DFT results

formula & symmetry & system & functional & result \\
\hline
ZrNbSe$_4$ & P2/m, #10 & - & vdW-DF-cx & lowest optical phonon at the zone centre (negative if imaginary) 92.51 cm⁻¹ \\
ordered TaSnS$_{3.5}$Se$_{0.5}$ & P3m1, #156 & +1.5% strain along [11-20], no Poisson relaxation & r2SCAN+D3(BJ) & lowest optical phonon at the zone centre (negative if imaginary) 16.95 cm⁻¹ \\
ordered Mg$_{0.5}$Cd$_{0.5}$Se$_{0.25}$Te$_{0.75}$ & Fmm2, #42 & - & optPBE-vdW & lowest optical phonon at the zone centre (negative if imaginary) 41.91 cm⁻¹ \\
Al$_3$BN$_4$ & P-43m, #215 & - & r²SCAN & lowest optical phonon at the zone centre (negative if imaginary) 350.1 cm⁻¹; mean electronic relative permittivity 4.489; long-wavelength refractive index (mean over directions) 2.119; birefringence (extraordinary less ordinary index) 0.000 \\
CuSi2P3 & Imm2 & - & GGA-PBEsol & lowest optical phonon at the zone centre (negative if imaginary) 85.54 cm⁻¹; mean lattice thermal conductivity at 300 K 26.44 W/(m K); mean lattice thermal conductivity at 300 K with a single isotope of each element 26.84 W/(m K) \\
In$_4$AuSb$_5$ & R3m, #160 & - & PET-OMat-S (machine-learned potential) & lowest optical phonon at the zone centre (negative if imaginary) 16.04 cm⁻¹ \\
Mg2STe & P3m1 & +1.5% biaxial strain in the (0001) plane & GGA-PBEsol & lowest optical phonon at the zone centre (negative if imaginary) 62.56 cm⁻¹ \\
MgV$_2$O$_6$ & C2/m, #12 & ε$_{biax}$ = -2.4% in the (010) plane, all other strains zero & r²SCAN & lowest optical phonon at the zone centre (negative if imaginary) 123.0 cm⁻¹ \\
ordered In$_{0.2}$Al$_{0.8}$P$_{0.6}$As$_{0.4}$ & R3m, #160 & pressurized to 1.5 GPa & SevenNet-0 (machine-learned potential) & lowest optical phonon at the zone centre (negative if imaginary) 47.84 cm⁻¹ \\
NaHg2GaS4 & I-42m & on the lattice of AgHg2GaS4 & GGA-PBEsol & lowest optical phonon at the zone centre (negative if imaginary) 18.80 cm⁻¹ \\
BiGaF6 & R-3 & +1% biaxial strain in the (11-20) plane & GGA-PBEsol & lowest optical phonon at the zone centre (negative if imaginary) 94.59 cm⁻¹ \\
Y$_2$Cu$_2$Ga & Cmmm, #65 & - & MACE-MPA-0 (machine-learned potential) & lowest optical phonon at the zone centre (negative if imaginary) 86.80 cm⁻¹ \\
ordered Ba$_{0.5}$Ca$_{0.5}$SeO$_3$ & R-3, #148 & - & SevenNet-0+D3(BJ) (machine-learned potential) & lowest optical phonon at the zone centre (negative if imaginary) 76.67 cm⁻¹ \\
Ti3GaC2 & P63/mmc & - & HSE & lowest optical phonon at the zone centre (negative if imaginary) 79.23 cm⁻¹ \\
LaAgNiZn & R3m & - & PET-OMat-S (machine-learned potential) & lowest optical phonon at the zone centre (negative if imaginary) 90.61 cm⁻¹ \\
Ga$_4$In$_2$PSb$_5$ & P3m1, #156 & ε$_{biax}$ = +2.4% in the (11-20) plane, all other strains zero & GGA-PBEsol & lowest optical phonon at the zone centre (negative if imaginary) 26.38 cm⁻¹ \\